First-principles data

## monoclinic ordered Cd$_{0.625}$Hg$_{0.375}$Te (space group Pm, no. 6), Pm ordering, 46% unlike pairs
LDA results
energy measured from that of the Pm ordering with an unlike-pair fraction of 33%: 0.417 meV/atom